{"formula": "wurtzite gallium mononitride", "case": "Mg-F pair (Mg_Ga–F_i), charge -1, spin 1/2, about Cs symmetry, nucleus: Ga with 4 N at 1.95 to 1.96 Å, 2.7 Å from the atom with the most spin", "xc": "DD-PBE0 on HSE06 geometries", "remark": "the isotropic part lacks core polarization", "gallium-69 contact hyperfine constant [MHz]": -22.1, "Ga-69 dipolar hyperfine constant A_dip (A∥ = A_iso + 2A_dip) [MHz]": 0.72}
{"formula": "monoclinic gallia", "case": "Cl-Li pair (Cl_O–Li_Ga), charge 0, spin 1/2, on the Ga site with 4 O at a mean 1.84 Å and the O site with 3 Ga at a mean 1.91 Å, about C1 symmetry, nucleus: Ga with 4 O at 1.83 to 1.86 Å, 3.28 Å from the atom with the most spin", "xc": "DD-PBE0 on HSE06 geometries", "remark": "the isotropic part lacks core polarization", "gallium-69 contact hyperfine constant [MHz]": -18.5, "Ga-69 dipolar hyperfine constant A_dip (A∥ = A_iso + 2A_dip) [MHz]": 0.47}
{"formula": "cubic gallium monoarsenide", "case": "O-H pair (O_As–H_i), charge +1, spin 1/2, about Cs symmetry, nucleus: Ga with 4 As at 2.45 to 2.46 Å, 3.95 Å from the atom with the most spin", "xc": "PBEsol on HSE06 geometries", "remark": "this charge is never the stable one; the isotropic part lacks core polarization", "gallium-69 contact hyperfine constant [MHz]": 85.2, "Ga-69 dipolar hyperfine constant A_dip (A∥ = A_iso + 2A_dip) [MHz]": 5.04}
{"formula": "3C-gallium monophosphide", "case": "substitutional Sn impurity at the P site, charge 0, spin 1/2, about C1 symmetry, nucleus: Ga with 3 P at 2.33 to 2.34 Å and 1 Sn at 2.66 Å, 2.66 Å from the atom with the most spin", "xc": "hybrid DFT (HSE06)", "remark": "the isotropic part lacks core polarization", "gallium-69 contact hyperfine constant [MHz]": 104, "Ga-69 dipolar hyperfine constant A_dip (A∥ = A_iso + 2A_dip) [MHz]": 61.4}